First-principles data

* GeSi3 [P3m1], -1.6% equibiaxial strain in (0001): AM05 (remark: doubtful: the gap is so narrow that the bands may be inverted) hole mass (harmonic mean over directions) 0.214 m_e
* berndtite (SnS2) [P-3m1], -2% equibiaxial strain in (0001): PBE+D3(BJ) hole mass (harmonic mean over directions) 0.548 m_e, shear modulus (Hill average) 23.83 GPa, Young's modulus (Hill average) 59.68 GPa, elastic constant C11 143.9 GPa, elastic constant C12 39.55 GPa
* cubic BN, +3% equibiaxial strain in (110): GFN1-xTB (tight binding) hole mass (harmonic mean over directions) 0.796 m_e, energy relative to the unstrained cell 31.24 meV/atom, mean in-plane stress, positive in tension 26.81 GPa
* rock-salt NaBr [Fm-3m], (110) plane strained biaxially by -1.5%, remaining dimensions unchanged: WC hole mass (harmonic mean over directions) 1.031 m_e
* ScInGaN3 [P3m1]: r2SCAN meta-GGA hole mass (harmonic mean over directions) 0.667 m_e
* tetragonal GeO2, at 6 GPa: DFT (PBEsol) hole mass (harmonic mean over directions) 1.242 m_e, shear modulus (Hill average) 133.9 GPa, Young's modulus (Hill average) 343.1 GPa, elastic constant C11 319.7 GPa, elastic constant C12 219.7 GPa [expt.: GeO2 (rutile structure, P42/mnm) at ambient pressure: C11 = 337.2 GPa (298 K), C12 = 188.2 GPa (298 K); GeO2 (tetragonal, P42/mnm) at ambient pressure: shear modulus = 150 GPa (isotropic average), Young's modulus = 378 GPa]
* CaMg2Sb2 [P-3m1], at 2 GPa: GLLB-SC hole mass (harmonic mean over directions) 0.260 m_e
* T2-MgAl2C2, [11-20] axis strained uniaxially by -1%: DFT (PBEsol) (remark: doubtful) hole mass (harmonic mean over directions) 0.617 m_e